When Mg$_{3}$Ru [P6$_{3}$/mmc, no. 194] is calculated with HSE06, the density of states N(E) averaged over approximately E$_{F}$ ± 0.2 eV is 0.413 states/eV per atom.
We ran HISS+SOC on N$_{3}$ScTi$_{2}$ [P$\bar{3}$m1, no. 164] and found that its density of states N(E) averaged over approximately E$_{F}$ ± 0.2 eV is 0.226 states/eV per atom.
When AlGeSc [P$\bar{6}$2m, no. 189] is calculated with LDA, the density of states N(E) averaged over approximately E$_{F}$ ± 0.2 eV is 0.432 states/eV per atom.
When GeS$_{4}$Se$_{2}$V$_{2}$ [P$\bar{3}$m1, no. 164] is calculated with rVV10+SOC, the density of states N(E) averaged over approximately E$_{F}$ ± 0.2 eV is 0.351 states/eV per atom, the largest on-site spin moment is 1.005 Bohr magnetons and the maximum magnitude of the site-projected orbital moment is 0.009 Bohr magnetons.